Calculations on a near-interface N dangling bond with three Ga back bonds for SiO₂ on polar-oriented Al₀.₂₅Ga₀.₇₅N (0.9 Å into the Al0.25Ga0.75N from interface 2, the N face, (000-1), of Al0.25Ga0.75N against SiO2, total charge 0, reaction: N• + H2 → N-H + H) with HISS (remark: one path at one site in one model; a route with other bond changes is lower; a higher saddle may be missing; not checked against measurements) yield a transition-state energy, ETS, with the bare neutral dangling bond and H₂ in the gas phase as the energy zero of 1.05 eV.

With r²SCAN+rVV10, we obtain for a near-interface Si dangling bond backed by three C, SiO₂ on 4H-SiC(11̄00) (0.2 Å into the 4H-SiC from interface 1, total charge 0, reaction: Si• + H2 → Si-H + H) (remark: one path at one site in one model; a doubtful saddle; no saddle lies above both ends; the same calculation in HSE06 missed its lab check) a transition-state energy, ETS, with the bare neutral dangling bond and H₂ in the gas phase as the energy zero of 0.77 eV.